Q: What does DFT (LDA) give for Pb at the Ga position (Pb_Ga) (site 3 of 4) in gallium aluminum phosphide Ga2AlP3 (P3m1) (1 of 12 replaced) (remark: doubtful)?
A: The total spin moment ms of the cell is 0.000 μB and the maximum spin magnetic moment on a single atom is 0.000 μB.

Q: What does DFT-PBE give for the (010) surface of orthorhombic NiGe (Pnma) (3.5 Å film)?
A: The average distance from each atom to its closest neighbor is 2.388 Å, the film thickness t from the outermost nuclear positions is 2.639 Å and the minimum interatomic distance is 2.388 Å.

Task: estimate the DFT-PBE result for HfGeO4 (P2/c).
Answer: polycrystalline shear modulus in the Voigt-Reuss-Hill approximation 52.94 GPa, Young's modulus (Voigt–Reuss–Hill average) 143.9 GPa, largest normal-mode wavenumber at the simulation cell's Brillouin-zone center 815.9 1/cm, ν (Hill average) 0.359, longitudinal sound speed in the polycrystalline material 5.873 km/s and transverse sound velocity vt of the polycrystalline aggregate 2.753 km/s

Task: estimate the SevenNet-0 (machine-learned potential) result for ordered Ta0.5Nb0.5WMo (Amm2) (remark: without LO-TO splitting).
Answer: highest Γ-point phonon frequency 198 1/cm

Task: estimate the DFT-PBEsol result for the (100) surface of Mn2SiGe (P21) (4.6 Å film).
Answer: N(E) within ~0.2 eV of EF 0.656 states/eV per atom, spin polarization ratio near the Fermi energy -12.07 % and maximum spin magnetic moment on a single atom 2.695 μB

Q: What does DFT (r2SCAN) give for cuprostibite (Cu2Sb)?
A: The N(E) within ~0.4 eV of EF is 0.270 states/eV per atom.

Task: estimate the revPBE result for a (010) slab of niobium tungsten vanadium oxide Nb2WVO8 (Cmm2) (10.2 Å thick) (remark: not the ground state).
Answer: net magnetization 0.17 μ_B/atom

Q: What does DFT (LDA) give for Zr5Bi3As (P63/mcm)?
A: The N(E) within ~0.4 eV of EF is 0.617 states/eV per atom.